{"formula": "KBr(100) on Tl2PtCl6(100)", "xc": "r2SCAN+rVV10 with HSE06 band edges", "VBM of KBr relative to Tl2PtCl6 [eV]": 0.0842, "CBM of KBr relative to Tl2PtCl6 [eV]": 3.04}
{"formula": "BP(100) covered by AlN(10-10)", "xc": "r2SCAN+rVV10", "work of separation [J/m^2]": 2.39}
{"formula": "Rh(001) on Ti-ended PbTiO3(100) (tetragonal perovskite structure)", "xc": "r2SCAN+rVV10 with HSE06 band edges", "electron injection barrier [eV]": 1.18}
{"formula": "NiTe2(0001) contact to CdO(100)", "xc": "r2SCAN+rVV10 with HSE06 band edges", "remark": "this method failed a lab check: a barrier's change between two metals on one substrate", "electron injection barrier [eV]": -0.183, "hole injection barrier [eV]": 1.06}
{"formula": "ZnGa2O4(110) covered by BaMgF4(010)", "xc": "r2SCAN+rVV10", "work of separation [J/m^2]": 0.806, "minimum distance across the interface d_min [angstrom]": 2.08, "interfacial dipole energy [eV]": -1.04}
{"formula": "CaS(100) covered by CuAl(10-1), lattice match 2", "xc": "r2SCAN+rVV10", "remark": "this method failed a lab check: work of separation", "work of separation [J/m^2]": 1.12}
{"formula": "Fm-3m TaC(100) on P6/mmm SrAg5(10-10)", "xc": "r2SCAN+rVV10", "work of separation [J/m^2]": 1.40, "minimum distance across the interface d_min [angstrom]": 2.43, "contact potential difference (CPD) [eV]": 0.534}
{"formula": "P63/mmc NiAs(10-10) on Fm-3m CaS(100)", "xc": "r2SCAN+rVV10", "minimum distance across the interface d_min [angstrom]": 2.57, "interfacial dipole energy [eV]": 1.02}
{"formula": "tetragonal NiPTa4", "sg": "I422, tetragonal", "case": "partner: Cu(111)", "xc": "r2SCAN meta-GGA", "adhesion work on the Cu(111) surface (r2SCAN meta-GGA) [J/m^2]": 4.15, "ratio of work of adhesion to work of cohesion for the interface with Cu(111) (DFT-r2SCAN)": 1.32}
{"formula": "In0.5Al0.1875Ga0.3125As/In0.1875Al0.8125As heterojunction on InP(001)", "xc": "HSE06 + SOC", "CBM of In0.1875Al0.8125As relative to In0.5Al0.1875Ga0.3125As [eV]": 0.581, "VBM of In0.5Al0.1875Ga0.3125As relative to In0.1875Al0.8125As [eV]": 0.242, "calculated bandgap of In0.5Al0.1875Ga0.3125As [eV]": 0.931, "calculated bandgap of In0.1875Al0.8125As [eV]": 1.75}
{"formula": "InAs(110) covered by hexagonal BN(0001)", "xc": "r2SCAN+rVV10", "work of separation [J/m^2]": 0.246, "minimum distance across the interface d_min [angstrom]": 3.39, "interfacial dipole energy [eV]": -0.246}
{"formula": "Cr(110) in contact with tetragonal zirconia-structured ZrO2(001)", "xc": "r2SCAN+rVV10 with HSE06 band edges", "electron injection barrier [eV]": 1.17}